DFT results

Task: estimate the hybrid DFT (HSE06) result for GaInCu2O4 (#164) ((0001)-plane biaxial strain: +2.4%, cell clamped out of plane).
Answer: computed smallest direct gap 2.537 eV